We ran r2SCAN+rVV10 on a surface N atom (bonded to 3 H and Al; donating an H bond to Cl, donating an H bond to N; 0.1 Å above the adsorbate-free surface's top heavy atom) beside reacted HCl (split into Cl (with no bond to the surface) and H (on N)) on AlN(10-10), with one NH2 on each top Al and one H on each top N (coverage 1.08 per nm²) (remark: other products may be lower) and found that its min. N-H bond distance is 1.02 Å, its largest bonded N–H distance is 1.05 Å, its d_N-Al is 1.93 Å, its H-to-acceptor separation in the H bond donated to nitrogen is 1.90 Å and its H-to-acceptor separation in the H bond donated to chlorine is 2.06 Å.